Computed values

r2SCAN predicts that the (100) surface of Ca3PtZn3 in C2/m (ending in Ca over Zn) has an outer atoms move out from slab middle (Ca) of -0.30 Å.
HSE06 predicts that a zinc–nickel defect pair (Zn_Si–Ni_i) in diamond cubic elemental silicon in Fd-3m, #227 has a transition level above valence band (0/-1) of 0.63 eV and a transition level below conduction band (0/-1) of 0.52 eV.
r2SCAN gives a carbon–phosphorus defect pair (C_Si–P_Si) in 4H-carborundum a transition level above valence band (+1/-1) of 2.51 eV.
r2SCAN gives the (001) surface of BaGe2P2 in P42mc (ending in Ba over 2 Ge, from the bulk band edges) an ionization energy of 2.90 eV.
HSE06 gives migration of the boron interstitial in orthorhombic yttrium(III) fluoride (charge state +3) a migration barrier (along [0 1 0]) of 1.32 eV.
r2SCAN+rVV10 gives the (011) C3H4KN3OS3 surface in P-1, #2 (outermost layer H (out of HN), subsurface S (out of HS), H (out of HS), N (out of HN) and C, from the bulk band edges) an electron affinity of 3.36 eV.
HSE06 gives the (001) SrGeS3 surface in C2/m, #12 (outermost layer SrS3, subsurface 2 Ge, from the bulk band edges) an ionization energy of 5.66 eV.
r2SCAN+rVV10 with HSE06 band edges predicts that a niobium dopant on a tungsten site in ordered W0.5Mo0.5S2 in P-6m2, #187 (at the chemical potential limit most favorable to the defect) has a formation energy with Fermi level at valence band top (charge 0) of 0.35 eV and a formation energy with Fermi level at valence band top (charge -1) of 0.44 eV.
r2SCAN predicts that migration of the chlorine interstitial in tetragonal zirconium(IV) oxide (charge state -1) (remark: The r2SCAN search in the smaller supercell gave a path whose top lies 0.7 eV above this path's highest saddle in that same cell; With this defect the whole of the smaller supercell can distort from the tetragonal structure, and fall in r2SCAN by 1.8 eV; The lowest form's or the saddle's largest moves, in the smaller cell and then in HSE06, add up to over 0.8 Å, so HSE06's value is less sure; HSE06's change was taken on three hops in the smaller supercell) has a migration barrier (within the (0 0 1) plane) of 0.95 eV and a upper bound on the migration barrier (in all three dimensions) of 1.58 eV.
r2SCAN predicts that the (11-20) surface of YSc2Mg6 in P6/mmm (ending in Mg (out of 3 Mg) over 2 Mg (out of 3 Mg) and YSc2) has an outer atoms move out from slab middle (Mg) of -0.10 Å.
HSE06 predicts that the (110) Ba3ZrS5 surface in I4/mcm, #140 (outermost layer Ba2S2, subsurface BaS2, from the bulk band edges) has an electron affinity of 2.59 eV.
HSE06 predicts that a zirconium–vacancy defect pair (Zr_Si–Vac_Si) in α-quartz silicon(IV) oxide (remark: a lower state of Zr_Si–v_Si(+1) may be missing; Zr_Si–v_Si can rearrange into a lower defect) has a net spin moment (charge +1) of 1 μB.